- ordered In1.5Ga0.5O3 (R3), +2.4% biaxial strain in (11-20), no Poisson relaxation: PET-MAD-S 1.6 (machine-learned potential) energy relative to the unstrained cell 15.63 meV/atom, mean in-plane stress, positive in tension 8.388 GPa
- Ba2HfS4 (I4/mmm), -0.75% (100) biaxial strain: PET-MAD-S 1.6 (machine-learned potential) energy relative to the unstrained cell 1.396 meV/atom, mean in-plane stress, positive in tension -1.087 GPa
- Co10Pd5Ni (Pm), +2% uniaxial strain along [001], other dimensions held: EAM (force field) energy relative to the unstrained cell 3.812 meV/atom, uniaxial stress, positive in tension 4.785 GPa
- CGa2S (P3m1), +1% (0001) biaxial strain: r²SCAN energy relative to the unstrained cell 2.733 meV/atom, mean in-plane stress, positive in tension 2.690 GPa
- Cu2GaSr (R-3m), uniaxial strain ∥ [0001]: -1%: PET-MAD-S 1.6 (machine-learned potential) energy relative to the unstrained cell 0.626 meV/atom, uniaxial stress, positive in tension -0.987 GPa
- ordered Cd0.5Hg0.5Te (P3m1), uniaxial strain ∥ [1-100]: -1.2%: Stillinger-Weber (force field) energy relative to the unstrained cell 0.723 meV/atom, uniaxial stress, positive in tension -0.576 GPa
- ordered Sn0.25Ge0.25Si0.5O2 (Pm), -1.5% (001) biaxial strain: rigid-ion Morse (force field) energy relative to the unstrained cell 6.077 meV/atom, mean in-plane stress, positive in tension -6.994 GPa
- fluorite-type nickel disilicide, uniaxial strain ∥ [110]: -1%: GFN1-xTB (tight binding) energy relative to the unstrained cell -1.312 meV/atom, uniaxial stress, positive in tension 1.217 GPa
- ordered GaP0.25As0.75 (Pc), +3% biaxial strain in (010), no Poisson relaxation: GGA-PBEsol energy relative to the unstrained cell 20.06 meV/atom, mean in-plane stress, positive in tension 4.714 GPa
- ordered W0.5Mo0.5S2 (P-6m2), +3% (0001) biaxial strain: PET-OMat-S+D3(BJ) (machine-learned potential) energy relative to the unstrained cell 25.41 meV/atom, mean in-plane stress, positive in tension 7.472 GPa
- Pb6SeTe5 (P2/m), strained +4.5% in shear between [100] and [001]: GFN1-xTB (tight binding) energy relative to the unstrained cell 22.11 meV/atom, shear stress 5.422 GPa
- Co2Mo (Fd-3m), under uniaxial strain of +1.5% in the [001] direction, other dimensions fixed: MACE-MPA-0 (machine-learned potential) energy relative to the unstrained cell 2.567 meV/atom, uniaxial stress, positive in tension 4.510 GPa
- phosphorus, nanosheet, in-plane strain: +0.8%, biaxial: SevenNet-l3i5 (machine-learned potential) energy relative to the unstrained cell 0.946 meV/atom, mean in-plane stress, positive in tension 0.492 N/m
- Ge5Si (P3m1), -1% (0001) biaxial strain: GGA-PBEsol energy relative to the unstrained cell 2.563 meV/atom, mean in-plane stress, positive in tension -1.843 GPa
- Si6TaWZr (P2), uniaxial strain ∥ [010]: -1.5%: PET-MAD-S 1.6 (machine-learned potential) energy relative to the unstrained cell 3.766 meV/atom, uniaxial stress, positive in tension -5.524 GPa
- 4H-carbon, under uniaxial strain of +1.6% in the [0001] direction, other dimensions fixed: GGA-PBEsol energy relative to the unstrained cell 5.415 meV/atom, uniaxial stress, positive in tension 19.33 GPa